Simulation summary

NiZnSn2 [P-3m1]; PET-OMat-S (machine-learned potential); B_0: 74 GPa
InGaAlP3 [Cc]; GFN1-xTB (tight binding); B_0: 72 GPa
orthorhombic Hg3Sb [Pmmm]; PBEsol; B_0: 47 GPa
monoclinic TaWMo2 [P2/m]; PET-MAD-S 1.6 (machine-learned potential); B_0: 196 GPa
ScInAl2O6 [P-3m1]; MACE-MPA-0 (machine-learned potential); B_0: 187 GPa
monoclinic BaMgTe4 [P2_1/c]; PBEsol; B_0: 31 GPa
Rb2MoO4 [Fd-3m]; PBE; B_0: 37 GPa
2H-germanium; GFN1-xTB (tight binding); B_0: 70 GPa [measured: Ge (Fd-3m): bulk modulus = 75.2 GPa (single crystal, 298 K, from single-crystal stiffnesses)]
tetragonal RuCoSi2 [P4/mmm]; PBE; B_0: 229 GPa
rock-salt niobium(IV) carbide; PBEsol; B_0: 322 GPa [measured: bulk modulus = 300 GPa (ultrasonic)]
GeSi3O8 [P2/m], on the lattice of SnSi3O8; PBE; B_0: 170 GPa
rhombohedral FeNi2TeO6 [R3]; MACE-MPA-0 (machine-learned potential); B_0: 183 GPa